Calculated properties

Task: estimate the RPA+ on HSE06's orbitals result for vacancy-mediated F diffusion on the O sublattice in corundum aluminium oxide (+1 charge state) (remark: At the highest saddle the closed shell isn't the lowest electronic state; this method missed its lab check).
Answer: migration energy for three-dimensional diffusion 4.85 eV

Task: estimate the HSE06 result for vanadium diffusing interstitially in zircon-type hafnium(IV) silicate (I4_1/amd, No. 141) (+2 charge state, unpaired electrons: 3).
Answer: migration energy barrier along the [0 0 1] direction 1.06 eV

Q: What does HSE06 on a learned potential's paths give for Te migration by the interstitial mechanism in MgCdTe2 (Pmc21) (path: the easiest)?
A: The E_m is 0.27 eV.

Task: estimate the RPA+ on HSE06's orbitals result for Ag migration by the interstitial mechanism in ZnS (zinc-blende, charge +1) (remark: this method missed its lab check).
Answer: migration energy for three-dimensional diffusion 0.32 eV